When the (11-20) surface of CoPt3Ni3 (space group R3m) (6.6 Å film) is calculated with GAM, the work function is 4.62 eV. When niobium on the silicon site in zinc-blende SiGe (substitution level 1/27) is calculated with DFT (PBEsol), the net spin moment of the cell is 1 μB and the largest spin moment on one atom is 0.600 μB. When neutral antisite titanium on the vanadium sublattice in Ti2VO6 (titanium vanadium oxide) (space group #136) (supercell of 36 atoms) is calculated with HSE03 (remark: doubtful), the computed widest gap near the Fermi level is 1.943 eV. When Ge7Si3C4 (space group #8) is calculated with MS-PBEl, the density of states within about 0.4 eV of the Fermi level is 0.138 states/eV per atom. We ran HSE06+D3(BJ) on a neutral W vacancy (site 1 of 2) in TaW2MoSe8 (space group Cm) (24-atom cell) (remark: doubtful: the average over energy may be far from the value at the Fermi level itself, and can even change the other way) and found that its density of states within about 0.4 eV of the Fermi level is 0.227 states/eV per atom. We ran revPBE0 on F substituting for O (site 1 of 3) in CaSeO4 (space group Cmce) (1 in 16) and found that its computed widest gap near the Fermi level is 3.375 eV, its computed gap between filled and empty levels is 3.015 eV, its net spin moment of the cell is 1 μB and its largest spin moment on one atom is 0.233 μB. When the (11-20) surface of Ir-Co compound Ir3Co (space group #187) (film thickness 4.0 Å) is calculated with PBEsol+SOC (remark: doubtful), the work function is 5.02 eV. When P substituting for O in BaMoO4 (space group I41/amd) (1 in 32) is calculated with hybrid DFT (HSE06), the lattice constant a is 8.109 Å, the lattice constant c is 7.149 Å, the mean distance from the doped site to its nearest neighbour is 2.259 Å and the change in volume per atom is 2.210 %. We ran hybrid DFT (HSE06) on La3Y5Bi4As2Te2 (space group #8) and found that its volume is 30.8 Å³ per atom. When Ta2Hf2C3 (tantalum hafnium carbide) (space group #12) is calculated with AM05, the density of states within about 0.4 eV of the Fermi level is 0.286 states/eV per atom. We ran optB88-vdW on tin on the titanium site (site 1 of 4) in Ti4VC2N3 (space group #160) (substitution level 1/16) and found that its density of states within about 0.4 eV of the Fermi level is 0.404 states/eV per atom. We ran PET-MAD-S 1.6 (machine-learned potential) on neutral antisite barium on the strontium sublattice in BaSrBiAt (space group #160) (28-atom cell, chemical potentials of the pure elements) and found that its defect formation energy is -0.26 eV.